Simulation summary

At the ωB97X-D3(BJ) level, the transition state for the gas-phase silylation reaction HfI4 + SiHCl3 → Hf(SiCl3)I3 + HI (singlet reaction channel) shows an imaginary-mode wavenumber (magnitude) of 245 cm^-1, a Hf–Cl bond length (additional bond between the reactants) of 2.71 Å, a Hf–Cl Mayer BO (additional inter-reactant bond) of 0.41 and a Hirshfeld fragment charge (first reactant) of 0.01 e.
At the ωB97X-D3(BJ) level, the transition state of the gas-phase abstraction IrH(PF3)4 + CH3 → Ir(PF3)4 + CH4 (doublet path) shows an imaginary-mode wavenumber (magnitude) of 210 cm^-1, a Hirshfeld fragment charge (first reactant) of -0.04 e and a net spin population on the first reactant fragment of 0.19.